Computed values

Cs2LiTiCl6 (space group P-3m1) / SevenNet-0 (machine-learned potential) / volume: 29.1 Å³/atom